DFT results

Task: estimate the RPBE//rev-vdW-DF2 result for CH3CCHC(CH3)O* on Al/Cu-terminated θ-CuAl2(101) (remark: the same calculation in rev-vdW-DF2 missed its lab check; the surface itself rearranges).
Answer: formation energy (against CH4(g), H2O(g) and H2(g)) 6.42 eV